- the gas-phase reaction Zn(NH2)2 → Zn(NH2) + NH2: PBE0-D3(BJ) (remark: not checked against measurements) bond strength as the dissociation enthalpy at T = 298 K 342.8 kJ/mol, entropy of reaction, ΔS_rxn (T = 298 K, P = 1 bar) 153 J/(mol K)
- wurtzite AlN, Zr_Al: DFT-HSE06 (remark: this method missed its lab check) maximum stable charge state, q_max 1 e, lowest thermodynamically stable charge state -1 e
- cubic Cu [#225], manganese as a solute on the (111) face, Mn dopant occupying a surface Cu lattice site at the step foot, one dopant per 7.6 Å step length, non-reconstructed (332) vicinal slab, 11.7 Å terraces, close-packed B-step with a triangular microfacet: DFT-PBEsol (remark: converged only to about 0.04 eV) ΔΦ relative to the clean surface 0.07 eV
- a-InGaZnO4 at a low density of 4.75 g/cm³, O atom (bonded to 1 In, 1 Ga and 1 Zn at 1.86 to 2.05 Å), quenched structure 5, no defects: r2SCAN with semicore states (remark: such values missed their lab check; a learned potential made the glass) oxygen-17 quadrupolar coupling C_Q 5.48 MHz
- a free-standing (001) film of 6 cation layers cut from polar orthorhombic (Pca21) ZrO2, polar axis c, with 1 × (O replaced by N on the positive face and O replaced by F on the negative face) per 27 Å² cell: r2SCAN on r2SCAN+rVV10 geometries (remark: not checked against measurements) E_surf (mean of both faces, relative to the crystal and free HF and NH3 and H2O at 0 K) 2.18 J/m², energy relative to the bulk monoclinic (P21/c) phase and free HF and NH3 and H2O at 0 K 655.4 meV per cation, E_rel of the parent crystal (reference: bulk monoclinic P21/c) 50.0 meV per cation, vacuum level difference between the polar faces (positive minus negative) 0.48 eV
- clean (0001) surface of ruthenium, trichloro(cyclopentadienyl)hafnium adsorbed on a full inhibitor layer of butanethiol (bound by BuSH → C4H9S* + ½ H2; 5.7 per nm²), less one molecule per cell,, slab cell with a surface area of 1.57 nm²: r2SCAN+rVV10 (remark: not checked against measurements) molecular E_ads, negative for exothermic adsorption -0.59 eV
- interstitial H in amorphous In-Ga-Zn oxide (In:Ga:Zn = 2:1:2), 161-atom sample no. 1, Fermi level at the conduction band minimum, against ½H2: HSE06 (relaxed in HSE06) (remark: a learned potential made the glass; not checked against measurements; includes a lasting rearrangement of the glass) ΔEf of OH adjacent to two trapped electrons at its lowest-energy site (q = -1) 0.27 eV
- gaseous Nb(OH)2⁺, triplet, cation of: dihydroxoniobium: PBE0-D3(BJ)//ωB97X-D3(BJ) (remark: the singlet is spin-contaminated, so the true gap is probably about twice this) ΔE(triplet → singlet) excluding zero-point energy 0.28 eV
- isolated slab with 6 metal-atom layers built from bulk P21/c Hf0.5Zr0.5O2 in the (100) orientation, layer-by-layer Hf/Zr alternation, 2 O per surface exchanged for F (2 F per O) in a 27 Å² cell: r2SCAN+rVV10 (remark: not checked against measurements) surface stress along the 5.21 Å cell edge (tensile positive) 5.33 N/m, in-plane surface stress normal to the 5.21 Å lattice vector (positive = tensile) 2.05 N/m, magnitude of the surface shear stress along the 5.21 Å cell edge 0.01 N/m
- monoclinic HfO2, Ta_i, charge 0, spin 1/2, about C1 symmetry, nucleus: Ta with 6 O at 2.07 to 2.35 Å and 3 Hf at 2.60 to 2.83 Å, part of the defect and with the most spin: PBEsol on HSE06 geometries net spin within the atom's Voronoi cell 0.354 electrons
- an isolated pair of neutral Kr and In atoms, lowest electronic state found, classical scattering by the repulsive part of the potential, In striking Kr at rest, by laboratory energy: scalar-relativistic r2SCAN (remark: not checked against measurements) Sn at 237 eV 589 eV Å², Sn at 711 eV 1090 eV Å², Sn at 2370 eV 2040 eV Å², Sn at 7111 eV 3190 eV Å²
- rock-salt AlN co-doped with 4.17 at.% Zn and 2.08 at.% Ta (cation basis), zero external stress, random alloy modelled by one Al45Zn2TaN48 SQS: r2SCAN+rVV10 (remark: not checked against measurements) a 4.060 angstrom